Q: What does HSEsol give for Sn2Ge5Si (P3m1)?
A: The theoretical band-gap energy is 0.00 eV.

Task: estimate the hybrid DFT (HSE06) result for BaPdCdGa (R3m) (uniaxial [0001] strain of -1%).
Answer: theoretical band-gap energy 0.00 eV

Task: estimate the DFT (r2SCAN) result for Ta2BeNb3 (R-3m).
Answer: lowest zone-centre optic mode frequency (negative when imaginary) -44.50 cm^-1

Q: What does DFT (r2SCAN) give for BeZn2Te3 (Imm2)?
A: The enthalpy of formation is -0.52 eV per atom.

Task: estimate the DFT-PBEsol result for Zr2RuZn2 (I4/mmm).
Answer: lowest zone-centre optic mode frequency (negative when imaginary) 64.53 cm^-1

Task: estimate the DFT (LDA) result for PtAl (C2/m) (remark: doubtful: it includes the strain energy of another functional's geometry).
Answer: energy per atom referenced to the P213 structure 71.99 meV/atom

Q: What does B3LYP+SOC give for Mg2As2S4BrCl (Cm) (on the lattice of Mg2Sb2S4BrCl)?
A: The theoretical lowest direct bandgap is 2.092 eV.

Task: estimate the DFT-PBEsol result for Ga3AlBP5 (Imm2).
Answer: direction-averaged hole mass mh (harmonic mean) 0.252 m_0, Voigt–Reuss–Hill shear modulus 58.46 GPa, polycrystalline Young's modulus (Hill) 145.8 GPa, polycrystalline Poisson's ratio ν (Hill average) 0.247 and Vickers hardness HV from an empirical formula 8.827 GPa

Q: What does TPSSh give for Mg8SeSTe6 (Pm)?
A: The energy of mixing ΔE_mix (reference states: Mg4STe3 and Mg4SeTe3, both in space group Pmn21) is 0.773 meV/atom.

Task: estimate the SevenNet-l3i5 (machine-learned potential) result for Ca2ScWO6 (C2/m).
Answer: volume 12.7 Å3/atom

Task: estimate the HISS result for TiPd5P (P4/mmm).
Answer: lowest zone-centre optic mode frequency (negative when imaginary) 95.02 cm^-1

Task: estimate the HISS result for CoPdSi2 (Pmc21).
Answer: volume 12.7 Å3/atom

Task: estimate the PET-OMAD-S (machine-learned potential) result for HfSiC2 (P63mc).
Answer: elastic stiffness constant C44 33.44 GPa, polycrystalline Poisson's ratio ν (Hill average) 0.349, longitudinal wave velocity of the polycrystalline aggregate 5.763 km s⁻¹, isotropic aggregate VS 2.776 km s⁻¹ and elastic Debye temperature θD 394.6 K

Q: What does hybrid DFT (HSE06) give for CsRbInBr5 (Pmmm)?
A: The volume is 41.6 Å3/atom.

Task: estimate the DFT-PBEsol result for Ta3W4Ti (Pmm2).
Answer: enthalpy of formation 0.07 eV per atom

Q: What does DD-PBE0 give for LaTiTaO6 (P-31c) (under biaxial strain of +1% in the (0001) plane, other dimensions fixed)?
A: The theoretical lowest direct bandgap is 5.686 eV.